SrPtAs in P63/mmc, (11-20) surface, 10.7 Å film by PET-OMat-S (machine-learned potential) → specific surface energy 0.79 J/m²
TiO2(B) in C2/m, No. 12, (001)-oriented surface, 12.7 Å thick by PET-MAD-S 1.6+D3(BJ) (machine-learned potential) → specific surface energy 0.77 J/m²; vs observed: TiO2 (rutile, P42/mnm): mean surface energy 2.2 J/m² (calorimetry)